Computed values

rev-vdW-DF2 predicts that a (100) slab of tetragonal WRhPtNi in No. 119 (3.8 Å film) has a density of states within about 0.2 eV of the Fermi level of 1.180 states/eV per atom.

LDA gives a (110) slab of tetragonal CaInAs in No. 129 (11.7 Å film) a density of states within about 0.2 eV of the Fermi level of 0.272 states/eV per atom.

vdW-DF2 predicts that LaZnNiGe2 in I-4m2 has a density of states within about 0.2 eV of the Fermi level of 0.307 states/eV per atom.

HSEsol gives tetragonal Mo4Rh5Zn in No. 123 a density of states within about 0.2 eV of the Fermi level of 0.419 states/eV per atom.

OFR2 predicts that a (100) slab of tetragonal Cr4Ru in No. 87 (12.8 Å film) has a density of states within about 0.2 eV of the Fermi level of 1.079 states/eV per atom.

r2SCAN gives a (110) slab of cubic MgNbCo2 in No. 225 (6.3 Å film) a density of states within about 0.2 eV of the Fermi level of 0.709 states/eV per atom, a spin polarisation near the Fermi level of -25.16 % and a largest spin moment on one atom of 1.404 μB.

optB88-vdW predicts that orthorhombic Hf3NbCN2 in No. 44 has a density of states within about 0.2 eV of the Fermi level of 0.450 states/eV per atom.

rev-vdW-DF2 gives the (11-20) surface of TaSnSe2 in P63/mmc (5.1 Å film) a density of states within about 0.2 eV of the Fermi level of 0.550 states/eV per atom.

TASK gives tetragonal NiAu4 in No. 87 a density of states within about 0.2 eV of the Fermi level of 0.436 states/eV per atom.

HSE06 gives the (001) surface of Hf2Mo2C3 in C2/m (15.6 Å film) a density of states within about 0.2 eV of the Fermi level of 0.333 states/eV per atom.

r2SCAN predicts that a (001) slab of orthorhombic SrRu2Ge2 in No. 70 (9.7 Å film) has a density of states within about 0.2 eV of the Fermi level of 0.450 states/eV per atom.

PBEsol predicts that a (110) slab of tetragonal TaCu2Al in No. 123 (8.1 Å film) (remark: doubtful) has a density of states within about 0.2 eV of the Fermi level of 0.563 states/eV per atom.

HISS predicts that tetragonal VRh2Ga in No. 139 has a density of states within about 0.2 eV of the Fermi level of 0.248 states/eV per atom, a spin polarisation near the Fermi level of 2.32 % and a largest spin moment on one atom of 1.642 μB.

PBEsol predicts that the (010) surface of Ag5Sn in Cmmm (12.1 Å film) has a density of states within about 0.2 eV of the Fermi level of 0.389 states/eV per atom.

PBEsol gives the (010) surface of Zr2NiSi2 in C2/m (3.9 Å film) a density of states within about 0.2 eV of the Fermi level of 0.808 states/eV per atom.

r²SCAN+SOC predicts that the (100) surface of Sr2GaSbP in P21/m (7.0 Å film) has a density of states within about 0.2 eV of the Fermi level of 0.278 states/eV per atom.

r2SCAN gives a (010) slab of monoclinic La2FeCoCGe2 in No. 8 (10.1 Å film) a density of states within about 0.2 eV of the Fermi level of 0.692 states/eV per atom.

HSE06 predicts that a (100) slab of orthorhombic Mg4Sn3 in No. 71 (8.1 Å film) has a density of states within about 0.2 eV of the Fermi level of 0.380 states/eV per atom.

HSE06 gives the (101) surface of MgPd5Ag4 in P4/mmm (9.3 Å film) a density of states within about 0.2 eV of the Fermi level of 0.203 states/eV per atom.

r2SCAN gives CrIr5 in Cmmm a density of states within about 0.2 eV of the Fermi level of 0.696 states/eV per atom, a spin polarisation near the Fermi level of 25.45 % and a largest spin moment on one atom of 2.204 μB.

HSE06 predicts that the (110) surface of TaMo in P4mm (4.5 Å film) (remark: doubtful) has a density of states within about 0.2 eV of the Fermi level of 0.967 states/eV per atom.

r2SCAN gives the (100) surface of NiCu2Al in I4/mmm (3.5 Å film) a density of states within about 0.2 eV of the Fermi level of 0.627 states/eV per atom.

WC predicts that a film, in (001) orientation, of Pd2Au4In3 (about 8 Å thick (on the ordered crystal's own axes), with Sn for the outermost In) has a density of states within about 0.2 eV of the Fermi level of 0.351 states/eV per atom.

HSE06 predicts that a (0001) slab of trigonal Ta2WCo9 in No. 164 (18.6 Å film) has a density of states within about 0.2 eV of the Fermi level of 0.440 states/eV per atom.

optPBE-vdW gives a (100) slab of monoclinic Ba2Cu4Zn5 in No. 12 (15.3 Å film) a density of states within about 0.2 eV of the Fermi level of 0.460 states/eV per atom.

PBEsol predicts that the (100) surface of CaMgGa3 in I-4m2 (4.2 Å film) has a density of states within about 0.2 eV of the Fermi level of 0.437 states/eV per atom.

PBEsol gives a (001) slab of rock salt gallium telluride (17.4 Å film) a density of states within about 0.2 eV of the Fermi level of 0.410 states/eV per atom.

PBEsol gives the (001) surface of Pd2Ni in I4/mmm (16.3 Å film) a density of states within about 0.2 eV of the Fermi level of 1.486 states/eV per atom, a spin polarisation near the Fermi level of -68.76 % and a largest spin moment on one atom of 0.911 μB.

HSEsol gives a (100) slab of monoclinic Ca5LaN4 in No. 12 (22.7 Å film) a density of states within about 0.2 eV of the Fermi level of 0.197 states/eV per atom.

PBEsol gives a film, in (10-10) orientation, of GdPt2In (about 8 Å thick, with Y for the outermost Gd) (remark: doubtful) a density of states within about 0.2 eV of the Fermi level of 0.516 states/eV per atom.

PBEsol+D3(BJ)-ATM predicts that the (100) surface of U2SbN2 in I4/mmm (3.8 Å film) has a density of states within about 0.2 eV of the Fermi level of 1.542 states/eV per atom, a spin polarisation near the Fermi level of 86.97 % and a largest spin moment on one atom of 1.057 μB.

PBEsol predicts that a (0001) slab of hexagonal Au2Sb in No. 194 (12.8 Å film) has a density of states within about 0.2 eV of the Fermi level of 0.419 states/eV per atom.